Simulation summary

Crystal & Symmetry & Case & Theory & Result \\
\hline
Mn4ZnN3 & P63/mmc & - & r2SCAN+rVV10 & near-Fermi-level density of states (DOS, window half-width ≈ 0.4 eV) 0.489 states/eV per atom; spin polarisation in the vicinity of the Fermi level 8.21 %; maximum spin magnetic moment on a single atom 3.489 Bohr magnetons \\
Zr$_{2}$TiIn intermetallic & P4/mmm & Nb dopant on a Zr site ($\mathrm{Nb_{Zr}}$), 1 in 16 & PBEsol & near-Fermi-level density of states (DOS, window half-width ≈ 0.4 eV) 1.100 states/eV per atom \\